Simulation summary

PET-OMAD-S+D3(BJ) (machine-learned potential) gives hexagonal Ga2TeSe [P6_3mc, No. 186] a bulk modulus B of 37 GPa.
DFT (PBE) predicts that monoclinic InGaPAs [Cm, No. 8] has an a-axis length of 13.73 Å, a b-axis length of 4.127 Å, a cell length c of 7.169 Å, a ρ of 4.822 g/cm^3, an average nearest-neighbor distance of 2.470 Å and a β angle of the conventional unit cell of 99.89 degrees.